First-principles data

Sn3Ge2Se10 (C2/m), sheet, 2 layers by PBEsol+D3(BJ) → calculated smallest direct gap 0.250 eV
orthorhombic Ag₂AsSe₃ (Imm2), (100) surface, film thickness 9.1 Å by HSE06 hybrid DFT → calculated smallest direct gap 1.386 eV